Simulation summary

hydroxylated (101) face of α-cristobalite SiO2 with 4.9 OH nm⁻² present as single silanols, band of the antisymmetric La-O stretch of OH bonded to La (one mode per cell) at the reacting site before the step La-O-H* + Hf(NMe2)4 → La-O-Hf(NMe2)3* + HNMe2 (earlier: LaCp3 binds at O-H and loses Cp as CpH, then H2O replaces the grafted group's Cp with OH, releasing CpH (twice)), cell covering 1.6 square nanometres by rev-vdW-DF2 (remark: such values missed their lab check in r2SCAN+rVV10; other bonds also changed, which the equation doesn't show; less sure, as it couples to atoms that were held) -> harmonic normal-mode frequency 470 cm⁻¹